Calculated properties

According to r²SCAN, a neutral P vacancy in RhP3 (Im-3) (32-atom cell, Rh-rich) has a formation energy E$_{f}$ of 2.6 eV.
At the r2SCAN+rVV10 level, Mo substituting for Ti (MoTi) (next to 6 Al and 6 Ti) in orthorhombic Al1 Ti1 (Pmma, #51) (1 in 16) shows an average DOS within approximately ±0.4 eV of the Fermi level of 0.885 states/eV per atom.
At the r²SCAN level, hexagonal Cr1 Fe3 Nb2(10$\bar{1}$0) (P6$_{3}$/mmc, #194) (4.2 Å film) (remark: doubtful) shows an E$_{vac}$ − E$_{F}$ of 4.1 eV.
At the PBEsol level, a neutral Au vacancy (VAu) (site 3 of 3) in tetragonal Au4 Ga1 La2 Si3 (P$\bar{4}$m2, #115) (30-atom cell) shows an average DOS within approximately ±0.4 eV of the Fermi level of 0.396 states/eV per atom.
According to r²SCAN, orthorhombic Ti1 V5(100) (Cmmm, #65) (4.3 Å film) has a surface energy σ of 2.4 J/m^2.
At the PBEsol level, a neutral Ge-on-In antisite defect (GeIn) (site 2 of 2) in monoclinic ordered InSn$_{0.5}$Ge$_{0.5}$Te$_{2}$ (P2/m, #10) (32-atom cell, from the pure elements) shows a formation energy E$_{f}$ of 0.4 eV.
According to PBEsol, tetragonal BaTiO$_{3}$ has a lattice constant a of 3.955 Å and a lattice parameter c of 4.044 Å. Measurements on it find a = 3.99, c = 4.04 Å (tetragonal perovskite).
According to PBEsol, a neutral Pt interstitial in Sr3Pt4Al4 (I-42m) (33-atom cell) has an average DOS within approximately ±0.4 eV of the Fermi level of 0.457 states/eV per atom.
At the HISS+SOC level, orthorhombic Bi2 F2 O1 S1(110) (Pmc2$_{1}$, #26) (3.4 Å film) shows an E$_{vac}$ − E$_{CBM}$ of 4.2 eV.
At the r²SCAN level, monoclinic O6 Sr1 V2(010) (C2/m, #12) (3.6 Å film) shows a calculated electronic band gap of 2.8 eV.
At the r²SCAN level, tetragonal Ag1 La2 Li5 Y4 (I4/mmm, #139) shows a cell volume per atom of 27 Å³/atom.
According to r²SCAN, a neutral Mg vacancy (VMg) (site 4 of 5) in tetragonal Ca1 Hf1 Mg14 (P4/mmm, #123) (32-atom cell) has an average DOS within approximately ±0.4 eV of the Fermi level of 0.552 states/eV per atom.
At the PBEsol level, rhombohedral F3 Ni1(11$\bar{2}$0) (R$\bar{3}$, #148) (7.2 Å film) shows a net magnetization of 0.2 μB per atom.
According to r2SCAN+rVV10, Li substituting for Co in delafossite PdCoO2 (R-3m) (1 in 7) (remark: doubtful) has a net magnetic moment of the simulation cell (spin only) of 1.023 μB.
At the DD-r2SCANH level, a neutral Cd-on-Zn antisite defect (CdZn) in monoclinic Cd1 Rb2 S4 Zn2 (C2/m, #12) (36-atom cell) shows a calculated largest energy gap near the Fermi level of 3.760 eV and a calculated energy separation between the highest filled and lowest empty states of 3.760 eV.
According to r²SCAN, monoclinic As1 Cs2 Ga2 O1 P1 (Cm, #8) has a Debye temperature Θ$_{D}$ from the average sound velocity of 236.0 K.